{"compound": "B1 MgO", "system": "B_Mg-Va_O pair, charge 0, spin 1/2, about Cs symmetry, nucleus: B with 2 O at 1.50 Å and 3 Mg at 2.48 to 2.51 Å, part of the defect and with the most spin", "method": "PBEsol on HSE06 geometries", "¹¹B isotropic HFCC [MHz]": 572, "b(¹¹B) (A∥ = a + 2b) [MHz]": 26.8, "nuclear quadrupole coupling constant of ¹¹B [MHz]": -1.47, "N↑ − N↓ in the atom's Voronoi cell [electrons]": 0.500}
{"compound": "diffusion of the pair of substitutional Ni and a vacancy on Cu sites along the (211) twin boundary in θ-CuAl2", "method": "GGA-PBEsol", "remark": "not checked against measurements", "E_seg relative to the same defect in bulk CuAl2 (negative = bound) [eV]": -0.48}
{"compound": "product complex of the gas-phase ligand exchange Sc(MeCp)3 + Al(CH3)3 → Sc(MeCp)2(CH3) + Al(MeCp)(CH3)2", "system": "total electron spin 0", "method": "ωB97X-D3(BJ)", "Sc-C bond length (bond that breaks during the reaction) [Å]": 4.32, "Mayer bond index of the Sc-C bond that the reaction cleaves": 0.00, "Al-C bond length (bond that breaks during the reaction) [Å]": 2.08, "Mayer bond index of the Al-C bond that the reaction cleaves": 0.67, "scandium–carbon distance for the bond that the reaction forms [Å]": 2.42, "bond order (Mayer) of the Sc–C bond formed on going from reactants to products": 0.53}
{"compound": "diamond-cubic Ge", "space_group": "Fd-3m", "system": "In_Ge-Sb_Ge pair, at the measured lattice, charge 0, atom: In with 3 Ge at 2.54 Å and 1 Sb at 2.74 Å, part of the defect", "method": "r2SCAN ΔSCF", "remark": "such values missed their lab check, which had only other elements; one k-point can split like atoms by about 0.3 eV", "In 3d core-level shift with respect to In_Ge in the -1 charge state [eV]": 0.44, "In 3d BE shift due to initial-state effects, relative to the In-on-Ge defect at q = -1 [eV]": 0.42, "final-state screening term in ΔE_B(In 3d) relative to In_Ge(q = -1) [eV]": 0.02}
{"compound": "tetragonal (P42/nmc) ZrO2 with Al on 6.25% of the cation sites and Cl on 3.12% of the anion sites", "system": "stress-free, one quasi-random Zr30Al2O62Cl2 cell", "method": "HSE06 on r2SCAN+rVV10 geometries", "remark": "not checked against measurements", "highest occupied state relative to that of the ferroelectric Pca2_1 phase (anion alignment) [eV]": -0.05, "conduction-band offset relative to the polar Pca21 phase (anion-aligned) [eV]": 0.05}
{"compound": "BP (F-43m) with Si on 6.25% of the B sites (2.7×10²¹ cm⁻³)", "system": "periodic array of neutral dopants, at the undoped r2SCAN lattice, no spin-orbit coupling", "method": "TASK on r2SCAN geometries", "remark": "not checked against measurements", "impurity potential seen by electrons 0.10 eV from E_C at a crystal momentum transfer of 1.39 Å⁻¹ (rms matrix element × V_cell) [eV Å³]": 33}
{"compound": "H/Si(100)-(2×1) (1 ML, one H per dimer atom)", "system": "Mn atom (in C7H9Mn; bonded to 5 C, and to Si of the surface) of the adsorbed product of the step Si-H* + Mn(EtCp)2 → Si-Mn(EtCp)* + EtCpH, at a coverage of 0.85/nm²", "method": "r2SCAN ΔSCF on r2SCAN+rVV10 geometries", "remark": "not checked against measurements; the free molecule's spin state is unsure; the product may have lower forms; less sure, as electrons probably drifted into a level that the hole pulls down; about the mean of a spin-split line; less sure for a transition metal in a compound", "core-level Mn 2p3/2 binding-energy shift (relative to Mn bonded to 8 C in gaseous Mn(MeCp)(CO)3) [eV]": -0.64, "final-state (screening) part of the Mn 2p3/2 shift (relative to Mn bonded to 8 C in gaseous Mn(MeCp)(CO)3) [eV]": -0.81}
{"compound": "monoclinic HfO2(-111) hydroxylated to 2.3 bridged and 2.3 terminal OH groups/nm²", "system": "C atom (in C3H8AlO2; bonded to H, O and 2 C) of the adsorbed product of the step O-AlMe(OiPr)* + H2O → O-Al(OH)(OiPr)* + CH4 (earlier: AlMe2(OiPr) monomer binds at O-H and loses Me as CH4), at a coverage of 0.76/nm²", "method": "r2SCAN ΔSCF on r2SCAN+rVV10 geometries", "remark": "not checked against measurements; the product may have lower forms", "ΔBE(C 1s) vs. C bonded to H, O and 2 C in AlMe2(OiPr)(g) [eV]": -0.31, "initial-state part of the C 1s shift (relative to C bonded to H, O and 2 C in gaseous AlMe2(OiPr)) [eV]": 0.74, "final-state (screening) contribution to the C 1s core-level binding-energy shift relative to C bonded to H, O and 2 C in gaseous AlMe2(OiPr) [eV]": -1.05}
{"compound": "the gas-phase protolysis ZrCl4 + CH3SH → Zr(CH3S)Cl3 + HCl", "method": "ωB97M-V//ωB97X-D3(BJ)", "remark": "this method missed its lab check on transition metals' reaction enthalpies", "reaction enthalpy ΔH_r (298 K) [kJ/mol]": 61.5, "Gibbs free energy of reaction at 100 °C and 1 bar [kJ/mol]": 64.0, "Gibbs free energy of reaction at 200 °C and 1 bar [kJ/mol]": 64.9, "Gibbs free energy of reaction at 300 °C and 1 bar [kJ/mol]": 65.7, "Gibbs free energy of reaction at 400 °C and 1 bar [kJ/mol]": 66.4}
{"compound": "α-Al2O3", "system": "C_O-Y_Al pair, most stable geometry for each charge state", "method": "HSE06 hybrid DFT", "remark": "not checked against measurements", "relaxation volume in charge state 0 [Å³]": 18.1}
{"compound": "amorphous phase of In-Ga-Zn-O with 1:4:1 cation stoichiometry", "system": "In atom (bonded to 5 O; 3.96 Å from the defect) at interstitial H (charge +1; as a hydroxyl; nearest metals Ga at 2.4 Å, In at 2.8 Å, Ga at 2.8 Å, Ga at 3.0 Å and In at 3.1 Å)", "method": "r2SCAN meta-GGA", "remark": "not checked against measurements; a learned potential made the glass; without the cell's charged background, about 0.2 eV higher per unit of positive charge; with the core hole its sign may differ", "In 1s BE shift (initial state only) vs. mean In BE of the defect-free film [eV]": 0.44, "initial-state In 1s core-level shift (CLS) from the same atom's binding energy in the pristine structure [eV]": 0.01}
{"compound": "the reaction Ru(Me-amd)2(CO)* → Ru(Me-amd)2* + CO* on Al/Ru-terminated RuAl(110)", "system": "Me-amd: N,N'-dimethylacetamidinate", "method": "rev-vdW-DF2", "remark": "this method puts whole depositions too far uphill", "reaction energy relative to isolated adsorbed species, without coadsorbate interactions [eV]": -0.77}